Calculated properties

With HSE06 on r2SCAN+rVV10 geometries, we obtain for a free-standing (01-11) film of hexagonal La2O3, space group P-3m1, 6 cation layers thick (indexed on a 3.9 × 3.9 × 6.1 Å cell, at +2% biaxial strain, bare) (remark: not checked against measurements; the k-mesh can miss a band edge) an EA (bulk band edge, mean of both faces) of 0.38 eV. Calculations on an unsupported 12-cation-layer (101) slab cleaved from ferroelectric o-ZrO2 (Pca21) (polar axis c, bare, faces named by its polarization as cut) with one-shot HSE06 on r2SCAN+rVV10 orbitals and geometries (remark: not checked against measurements; the film left that phase as it relaxed, and what it became depends on the search; the k-mesh can miss a band edge) yield an E_ea (positively polarised face) of 1.38 eV and an electron affinity of the negative polar surface of 1.38 eV.